r²SCAN run on YPtAu4 in F-43m finished: volumetric mass density = 15.63 g/cm³, mean nearest-neighbour (NN) spacing = 2.871 Å, a = 7.694 Å, Pt-site bond length averaged over the 16 nearest neighbours = 3.224 Å
GGA-PBEsol run on AlWN3 in Pmc2_1, orthorhombic finished: volumetric mass density = 6.788 g/cm³, mean nearest-neighbour (NN) spacing = 1.881 Å, a = 3.101 Å, lattice constant c = 5.480 Å, Al-site bond length averaged over the 8 nearest neighbours = 2.422 Å
GGA-PBEsol run on CdGd3O in R-3m, rhombohedral finished: volumetric mass density = 9.166 g/cm³, mean nearest-neighbour (NN) spacing = 2.583 Å, a = 6.737 Å, lattice constant c = 8.299 Å, Cd-site bond length averaged over the 12 nearest neighbours = 3.375 Å
r²SCAN run on RbIF6 in R-3m, rhombohedral finished: volumetric mass density = 3.903 g/cm³, mean nearest-neighbour (NN) spacing = 2.111 Å, a = 7.851 Å, lattice constant c = 7.804 Å, d_avg (F site to first-shell neighbours) = 1.992 Å
GGA-PBEsol run on RuNi6Cu5 in Immm, orthorhombic finished: volumetric mass density = 9.681 g/cm³, mean nearest-neighbour (NN) spacing = 2.475 Å, a = 3.534 Å, cell length b = 7.023 Å, lattice constant c = 10.66 Å, Ru-site bond length averaged over the 12 nearest neighbours = 2.502 Å
r²SCAN run on Ba3TiAl2O9 in P-3m1, trigonal finished: volumetric mass density = 5.944 g/cm³, mean nearest-neighbour (NN) spacing = 2.127 Å, a = 5.572 Å, lattice constant c = 6.834 Å, Ba-site bond length averaged over the 12 nearest neighbours = 2.787 Å
GGA-PBEsol run on MnFe5Al4 in P4/mmm, tetragonal (remark: doubtful) finished: volumetric mass density = 6.518 g/cm³, mean nearest-neighbour (NN) spacing = 2.428 Å, a = 2.815 Å, lattice constant c = 14.21 Å, Mn-site bond length averaged over the 8 nearest neighbours = 2.391 Å
GGA-PBEsol run on FeNi8Ag2 in C2/m, monoclinic finished: volumetric mass density = 9.648 g/cm³, mean nearest-neighbour (NN) spacing = 2.439 Å, a = 13.02 Å, cell length b = 3.574 Å, lattice constant c = 5.694 Å, lattice angle β of the conventional cell = 105.7 °
GGA-PBEsol run on MoGa12 in Im-3, cubic finished: volumetric mass density = 7.167 g/cm³, mean nearest-neighbour (NN) spacing = 2.747 Å, a = 7.560 Å, Mo-site bond length averaged over the 12 nearest neighbours = 2.747 Å
GGA-PBEsol run on CuRuFeAl in F-43m, cubic finished: volumetric mass density = 8.273 g/cm³, mean nearest-neighbour (NN) spacing = 2.527 Å, a = 5.835 Å, Cu-site bond length averaged over the 8 nearest neighbours = 2.527 Å
HSE run on CsRb2TcO4 in I-42m, tetragonal (remark: doubtful: the cells may be in different spin or electronic states, so their differences needn't come from the stated change) finished: volumetric mass density = 4.340 g/cm³, mean nearest-neighbour (NN) spacing = 2.208 Å, a = 6.609 Å, lattice constant c = 8.159 Å, Tc-site bond length averaged over the 4 nearest neighbours = 1.799 Å
r²SCAN run on Nb2PbC in P6_3/mmc, hexagonal finished: volumetric mass density = 10.09 g/cm³, mean nearest-neighbour (NN) spacing = 2.420 Å, a = 3.342 Å, lattice constant c = 13.79 Å, Pb-site bond length averaged over the 12 nearest neighbours = 3.203 Å